| formula | space group | case | method | remark | result |
|---|---|---|---|---|---|
| CuVO3 | R3c | - | r²SCAN+U | - | compression modulus 136 GPa |
| Rb4Sr2ZrNbO7N | Pc | - | r²SCAN+U ΔSCF, scaled to measurement | - | predicted lowest Ce³⁺ 4f → 5d excitation energy 2.18 eV |
| Ba3(AsO4)2 | R-3m | - | DFT (r2SCAN) | without LO-TO splitting | highest phonon wavenumber at q = 0 (without LO–TO splitting) 836 cm^-1 |
| Ba5Ta4O14 | Amm2 | - | DFT (r2SCAN) | - | total magnetic moment per atom 0.0 μB per atom |
| Dy2ZnGa2O7 | Pnnm | (010) surface, on: cation | DFT (r2SCAN) | with the H2O split | H2O adsorption energy at a metal or metalloid cation site -0.87 eV; cation-site adsorption energy of H2O relative to that of NH3 -0.09 eV |
| Ti2AgC | P21/m | - | DFT (r2SCAN) | - | mass density 6.39 g/cm^3; signed distance to the hull of all other phases (positive above) 29 meV atom⁻¹; crystal binding energy relative to isolated atoms 5.51 eV atom⁻¹; density of states at the Fermi level 0.58 per eV per atom |
| BeSe | R3m | Li on Be's site | r²SCAN, against HSE06's band edges | - | dopant acceptor level above the VBM 0.52 eV; deepest defect level measured from the nearest band edge 0.52 eV |
| Ni(NO3)2 | P-3 | - | r²SCAN+U+rVV10 | the magnetic order is undecided | highest magnetic moment on any atom 1.70 Bohr magnetons; magnetization 0.26 T; E(lowest non-FM order) − E(FM) 0.0 meV per magnetic atom |
| Sc2O2Se | P63/mmc | - | hybrid DFT (HSE06) | - | calculated smallest direct band-gap energy Eg,dir 2.82 eV; calculated Eg^SOC 2.03 eV |
| Ir2TaGa | P4/mmm | - | DFT (r2SCAN) | - | compression modulus 269 GPa |
| LiCa6Co(SeO3)8 | I-4 | element: Co | PBEsol+U+V (U and V by linear response) | - | highest PBEsol+U+V on-site magnetic moment 2.80 Bohr magnetons |
| La2BeB7 | Pmc21 | - | DFT (r2SCAN) | - | mass density 5.03 g/cm^3; signed distance to the hull of all other phases (positive above) 39 meV atom⁻¹; crystal binding energy relative to isolated atoms 6.02 eV atom⁻¹; density of states at the Fermi level 0.21 per eV per atom |
| HgCdTeS | R3m | (11-20) surface | DFT (r2SCAN) | on (11−20), next to Cd and S | r2SCAN activation energy for H2 dissociation from the gas phase 0.97 eV; r2SCAN dissociative adsorption energy of H2 (adjacent fragments) 0.67 eV; r2SCAN transition-state energy for H2 dissociation 0.97 eV |
| HgMoO4 | P2/c | - | r²SCAN+U | - | heat of formation -1.4 eV atom⁻¹ |
| Cs2HfSb2 | Ibam | - | r²SCAN+rVV10 | - | heat of formation -0.6 eV atom⁻¹ |
| Zr12Si8SeS3 | Pmm2 | - | DFT (r2SCAN) | - | total magnetic moment per atom 0.0 μB per atom |